Relaxed structures from a DFT study of the reaction O-Sb(OEt)2* + Te(SiMe3)2 → O-Sb(OEt)(Te(SiMe3))* + SiMe3(OEt) (ligand swap with a co-reactant; following O-H* + Sb(OEt)3 → O-Sb(OEt)2* + EtOH; the grafted Sb is bonded to one O of the surface) on α-cristobalite SiO2(101) with 4.9 single silanols per nm²

They can include metastable forms and reference structures, such as a clean host or a free molecule. Learned potentials proposed many of the starting structures, and made any amorphous part.

A slab (C5H29O65SbSi33Te), relaxed in r2SCAN+rVV10 with the first 40 atoms held:
134
Lattice="12.8567 0 0 -2.0524 12.6918 0 0 0 27.5" pbc="T T F"
H 7.08 2.814 6
H 3.353 5.987 6
H -0.375 9.16 6
H 8.755 12.333 6
H 1.73 0.184 6.474
H 10.859 3.357 6.474
H 7.132 6.53 6.474
H 3.405 9.703 6.474
O 5.86 1.102 7.332
O 2.133 4.275 7.332
O 11.262 7.448 7.332
O 7.535 10.621 7.332
Si 6.589 2.542 7.355
Si 2.862 5.715 7.355
Si -0.866 8.888 7.355
Si 8.264 12.061 7.355
Si 2.254 0.295 7.843
O 9.267 0.518 7.773
Si 11.383 3.467 7.843
O 5.539 3.691 7.773
Si 7.656 6.64 7.843
O 1.812 6.864 7.773
Si 3.929 9.813 7.843
O 10.941 10.037 7.773
O 0 2.816 7.898
O 9.129 5.989 7.898
O 5.402 9.162 7.898
O 1.675 12.335 7.898
Si 5.232 0.017 8.345
O 2.383 1.84 8.29
Si 1.505 3.19 8.345
O 11.512 5.013 8.29
Si 10.634 6.363 8.345
O 7.785 8.186 8.29
Si 6.907 9.536 8.345
O 4.058 11.358 8.29
O 7.806 2.577 8.414
O 4.078 5.75 8.414
O 0.351 8.923 8.414
O 9.481 12.096 8.414
Si 9.108 1.72 8.849
O 10.407 2.679 8.863
Si 5.378 4.892 8.855
O 6.68 5.848 8.863
Si 1.651 8.066 8.854
O 2.954 9.02 8.864
Si 10.776 11.238 8.85
O -0.774 12.188 8.865
O 5.233 0.638 9.839
O 1.532 3.838 9.817
O 10.655 6.999 9.828
O 6.94 10.177 9.819
O 8.94 1.14 10.346
O 10.535 10.664 10.34
O 5.196 4.324 10.358
O 1.462 7.509 10.361
O 0.108 2.142 11.227
O 9.182 5.35 11.246
O 5.473 8.514 11.231
Si 4.586 0.399 11.301
Si 0.872 3.57 11.259
Si 9.984 6.755 11.27
Si 6.26 9.931 11.252
O 1.744 11.675 11.278
O -0.169 4.764 11.589
O 8.977 7.969 11.611
O 5.248 11.143 11.574
O 3.589 1.614 11.667
Si 9.423 1.364 11.876
Si 5.662 4.53 11.897
Si 1.926 7.701 11.901
Si 11.052 10.849 11.862
O -0.344 10.188 12.016
O 10.893 0.759 12.143
O 3.404 7.105 12.146
O 9.527 2.931 12.243
O 7.134 3.918 12.153
O 5.78 6.099 12.271
O 2.023 9.253 12.336
O -1.655 12.407 12.255
O 5.769 0.403 12.41
Si 12.45 1.109 12.375
O 2.028 3.614 12.38
Si 8.681 4.298 12.38
O 11.145 6.749 12.4
Si 4.953 7.48 12.374
O 7.414 9.96 12.383
Si 1.168 10.631 12.383
Si -0.388 5.883 12.738
Si 8.731 9.097 12.748
Si 5.059 12.26 12.732
O 8.361 0.589 12.817
Si 3.338 2.754 12.799
O 4.615 3.755 12.85
O 0.878 6.886 12.833
O 10.012 10.079 12.841
O -0.158 1.8 13.83
O 5.185 8.184 13.831
O 1.262 11.323 13.827
O 8.917 4.955 13.854
H 0.748 1.739 14.173
O 2.949 2.128 14.231
H 9.829 4.921 14.173
O -0.706 5.147 14.162
H 6.091 8.13 14.167
O 8.334 8.392 14.163
H 5.102 10.579 14.201
O 4.868 11.515 14.171
H -0.364 4.251 14.269
H 8.834 7.612 14.426
H 6.409 2.028 14.639
H 3.534 1.483 14.697
H -1.376 8.62 14.668
H 1.616 8.125 15.228
Sb 2.208 11.136 15.539
O 4.5 0.411 15.572
H 5.297 2.974 15.634
H 11.112 7.133 15.565
C 6.085 2.221 15.663
C 11.249 8.216 15.657
H 10.315 8.671 15.989
H 6.931 2.631 16.218
H 1.2 6.719 16.182
C 1.356 7.802 16.239
C 5.601 0.951 16.325
H 6.414 0.218 16.366
H 2.207 7.986 16.896
Si -0.233 8.564 16.867
Te -0.053 11.089 17.126
H 5.266 1.149 17.349
H -0.817 6.789 18.468
C -0.657 7.868 18.546
H 11.287 8.316 18.943
H 0.144 8.044 19.266

A slab (C5H29O65SbSi33Te), relaxed in r2SCAN+rVV10 with the first 40 atoms held:
134
Lattice="12.8567 0 0 -2.0524 12.6918 0 0 0 27.5" pbc="T T F"
H 7.08 2.814 6
H 3.353 5.987 6
H -0.375 9.16 6
H 8.755 12.333 6
H 1.73 0.184 6.474
H 10.859 3.357 6.474
H 7.132 6.53 6.474
H 3.405 9.703 6.474
O 5.86 1.102 7.332
O 2.133 4.275 7.332
O 11.262 7.448 7.332
O 7.535 10.621 7.332
Si 6.589 2.542 7.355
Si 2.862 5.715 7.355
Si -0.866 8.888 7.355
Si 8.264 12.061 7.355
Si 2.254 0.294 7.843
O 9.266 0.518 7.774
Si 11.383 3.467 7.843
O 5.539 3.691 7.774
Si 7.656 6.64 7.843
O 1.812 6.864 7.774
Si 3.929 9.813 7.843
O 10.942 10.037 7.774
O 0 2.816 7.898
O 9.129 5.989 7.898
O 5.402 9.162 7.898
O 1.675 12.335 7.898
Si 5.232 0.017 8.345
O 2.383 1.84 8.29
Si 1.505 3.19 8.345
O 11.512 5.013 8.29
Si 10.634 6.363 8.345
O 7.785 8.186 8.29
Si 6.907 9.536 8.345
O 4.058 11.358 8.29
O 7.806 2.577 8.414
O 4.078 5.75 8.414
O 0.351 8.923 8.414
O 9.48 12.096 8.414
Si 10.776 11.238 8.85
Si 9.106 1.719 8.854
O 10.407 2.676 8.864
Si 5.378 4.893 8.854
O 6.681 5.848 8.864
Si 1.65 8.067 8.854
O 2.955 9.019 8.864
O -0.774 12.188 8.866
O 5.232 0.647 9.835
O 1.525 3.832 9.82
O 10.666 6.998 9.826
O 6.954 10.172 9.823
O 10.536 10.661 10.338
O 8.924 1.15 10.357
O 5.194 4.332 10.359
O 1.456 7.508 10.359
O 0.104 2.131 11.236
O 9.222 5.311 11.232
O 5.494 8.491 11.214
Si 4.592 0.393 11.298
Si 0.868 3.56 11.262
Si 10 6.731 11.264
Si 6.28 9.908 11.256
O 1.758 11.663 11.25
O -0.173 4.752 11.596
O 8.97 7.927 11.605
O 5.259 11.109 11.586
O 3.591 1.599 11.681
Si 9.408 1.341 11.892
Si 5.665 4.53 11.896
Si 1.928 7.693 11.897
Si 11.056 10.841 11.86
O -0.335 10.192 12.01
O 10.884 0.74 12.129
O 7.141 3.923 12.141
O 3.411 7.099 12.122
O 9.51 2.903 12.296
O 5.786 6.095 12.291
O 2.025 9.246 12.335
O -1.665 12.396 12.265
O 5.781 0.387 12.397
Si 12.437 1.097 12.378
O 2.032 3.608 12.374
Si 8.689 4.288 12.379
O 11.156 6.749 12.397
Si 4.955 7.474 12.362
O 7.43 9.915 12.396
Si 1.182 10.63 12.365
Si -0.382 5.876 12.743
Si 8.752 9.053 12.748
Si 5.05 12.221 12.746
O 8.361 0.543 12.833
Si 3.341 2.753 12.802
O 4.622 3.75 12.844
O 0.896 6.863 12.829
O 10.024 10.049 12.832
O -0.191 1.786 13.835
O 8.916 4.996 13.835
O 5.166 8.201 13.814
O 1.298 11.362 13.786
H 0.688 1.669 14.225
O 2.962 2.155 14.247
H 9.822 4.941 14.17
O -0.723 5.149 14.164
H 6.063 8.146 14.172
O 8.433 8.327 14.173
H 4.996 10.51 14.169
O 4.824 11.46 14.171
H -0.353 4.268 14.301
H 8.729 7.413 14.266
H -1.15 8.995 14.513
H 6.537 2.039 14.599
H 3.584 1.548 14.716
H 0.424 8.518 15.164
H -0.975 7.499 15.447
C -0.65 8.543 15.371
O 4.579 0.48 15.501
C 6.221 2.221 15.628
H 5.453 2.995 15.616
Sb 1.973 11.277 15.616
H 7.08 2.595 16.189
H 6.483 0.186 16.278
C 5.701 0.953 16.264
H 9.397 9.77 16.44
Te -0.46 11.89 16.773
Si -1.062 9.43 16.961
H 5.38 1.141 17.295
C 9.96 9.38 17.289
H 9.645 8.344 17.45
H 0.971 8.729 18.206
H 9.694 9.955 18.178
C -0.106 8.668 18.374
H -0.367 7.61 18.475
H -0.326 9.168 19.319

A slab (C5H29O65SbSi33Te), relaxed in r2SCAN+rVV10 with the first 40 atoms held:
134
Lattice="12.8567 0 0 -2.0524 12.6918 0 0 0 27.5" pbc="T T F"
H 7.08 2.814 6
H 3.353 5.987 6
H -0.375 9.16 6
H 8.755 12.333 6
H 1.73 0.184 6.474
H 10.859 3.357 6.474
H 7.132 6.53 6.474
H 3.405 9.703 6.474
O 5.86 1.102 7.332
O 2.133 4.275 7.332
O 11.262 7.448 7.332
O 7.535 10.621 7.332
Si 6.589 2.542 7.355
Si 2.862 5.715 7.355
Si -0.866 8.888 7.355
Si 8.264 12.061 7.355
Si 2.254 0.295 7.843
O 9.267 0.518 7.773
Si 11.383 3.467 7.843
O 5.539 3.691 7.773
Si 7.656 6.64 7.843
O 1.812 6.864 7.773
Si 3.929 9.813 7.843
O 10.941 10.037 7.773
O 0 2.816 7.898
O 9.129 5.989 7.898
O 5.402 9.162 7.898
O 1.675 12.335 7.898
Si 5.232 0.017 8.345
O 2.383 1.84 8.29
Si 1.505 3.19 8.345
O 11.512 5.013 8.29
Si 10.634 6.363 8.345
O 7.785 8.186 8.29
Si 6.907 9.536 8.345
O 4.058 11.358 8.29
O 7.806 2.577 8.414
O 4.078 5.75 8.414
O 0.351 8.923 8.414
O 9.481 12.096 8.414
Si 10.776 11.238 8.85
Si 9.106 1.719 8.854
O 10.407 2.676 8.864
Si 5.379 4.893 8.854
O 6.681 5.848 8.863
Si 1.65 8.066 8.854
O 2.955 9.019 8.864
O -0.774 12.188 8.865
O 5.23 0.646 9.836
O 1.524 3.834 9.818
O 10.666 6.998 9.826
O 6.952 10.172 9.823
O 10.535 10.661 10.338
O 8.925 1.151 10.357
O 5.196 4.329 10.358
O 1.457 7.509 10.36
O 0.103 2.133 11.233
O 9.219 5.313 11.23
O 5.487 8.494 11.212
Si 4.589 0.394 11.299
Si 0.865 3.562 11.26
Si 9.998 6.733 11.263
Si 6.276 9.909 11.255
O 1.753 11.665 11.256
O -0.178 4.753 11.593
O 8.969 7.93 11.599
O 5.257 11.112 11.585
O 3.59 1.602 11.682
Si 9.407 1.344 11.893
Si 5.665 4.531 11.896
Si 1.926 7.694 11.9
Si 11.052 10.842 11.86
O -0.339 10.193 12.013
O 10.882 0.744 12.132
O 7.139 3.924 12.146
O 3.409 7.102 12.129
O 9.508 2.906 12.294
O 5.786 6.097 12.285
O 2.02 9.247 12.338
O -1.668 12.398 12.264
O 5.779 0.388 12.398
Si 12.436 1.1 12.378
O 2.029 3.612 12.372
Si 8.688 4.291 12.379
O 11.153 6.751 12.397
Si 4.955 7.476 12.362
O 7.426 9.915 12.396
Si 1.177 10.631 12.37
Si -0.385 5.876 12.742
Si 8.749 9.053 12.745
Si 5.048 12.223 12.746
O 8.359 0.546 12.832
Si 3.338 2.757 12.801
O 4.619 3.753 12.845
O 0.893 6.863 12.83
O 10.018 10.052 12.832
O -0.188 1.793 13.834
O 8.919 5.002 13.834
O 5.175 8.2 13.813
O 1.29 11.361 13.792
H 0.694 1.682 14.219
O 2.954 2.159 14.245
H 9.827 4.952 14.165
O -0.729 5.147 14.161
H 6.073 8.145 14.167
O 8.431 8.32 14.167
H 4.996 10.511 14.17
O 4.824 11.462 14.171
H -0.368 4.262 14.294
H 8.72 7.403 14.253
H -1.134 9.014 14.496
H 6.528 2.036 14.58
H 3.576 1.553 14.717
H 0.423 8.521 15.177
H -0.992 7.518 15.434
C -0.655 8.558 15.363
O 4.569 0.489 15.502
C 6.215 2.227 15.608
H 5.446 3.002 15.591
Sb 1.965 11.285 15.623
H 7.074 2.607 16.164
H 6.475 0.197 16.274
C 5.696 0.966 16.258
H 9.385 9.841 16.395
Te -0.466 11.903 16.778
Si -1.089 9.446 16.947
C 9.927 9.416 17.241
H 5.378 1.164 17.288
H 9.591 8.382 17.364
H 9.655 9.968 18.142
H 0.912 8.71 18.223
C -0.169 8.67 18.376
H -0.452 7.618 18.474
H -0.392 9.174 19.317
